formula & symmetry & system & theory & longest distance from P to its first shell of neighbours [Å] & mean transverse strain [%] \\
\hline
VMo3P4 & Pmm2 & +1% uniaxial strain along [001] & DFT (PBE) & 2.487 & -0.239 \\
TaNbAsP & Cm & -1.2% uniaxial strain along [010] & r2SCAN meta-GGA & 2.572 & 0.390 \\